Simulation summary

native oxide of Co metal (wurtzite CoO(0001) model, 5.7 bridging OH groups per nm²), 3-hexyne adsorbed, 1.40 nm² cell by r2SCAN+rVV10 → nearest-neighbour distance from the molecule's H to surface Co 2.58 angstrom, Bader net charge of the adsorbate -0.02 e